Computed values

Within PBEsol on HSE06 geometries, Ga-site Na in zinc-blende gallium monoarsenide (No. 216) (charge state -1, total spin 1/2, approximate point group C3v) is found to have a summed spin population Σρ(As) of 0.84 electrons, a summed spin population Σρ(Ga) of 0.11 electrons and a summed spin population Σρ(Na) of 0.05 electrons. Within DD-PBE0 on HSE06 geometries, N at a substitutional site adjacent to As at a substitutional site in diamond (carbon) (+1 charge state, S = 1/2, symmetry close to Cs) is found to have a summed spin population Σρ(As) of 0.01 electrons, a summed spin population Σρ(C) of 0.83 electrons and a summed spin population Σρ(N) of 0.17 electrons. Within r2SCAN on HSE06 geometries, the As–vacancy pair (E center) in alpha-germanium (measured cell parameters, net charge -2, electron spin 1/2, defect symmetry close to Cs) (remark: probably depends on the cell's size; sensitive to the k-mesh) is found to have a summed spin population Σρ(As) of 0.01 electrons and a summed spin population Σρ(Ge) of 0.99 electrons. Within PBEsol on HSE06 geometries, C-site B adjacent to Si-site As in 4H-carborundum (No. 186) (4H, q = +1, S = 1/2, C(k) and Si(k) sites, approximately C1 symmetry) (remark: probably depends on the cell's size) is found to have a summed spin population Σρ(As) of 0.00 electrons, a summed spin population Σρ(B) of 0.19 electrons, a summed spin population Σρ(C) of 0.65 electrons and a summed spin population Σρ(Si) of 0.16 electrons.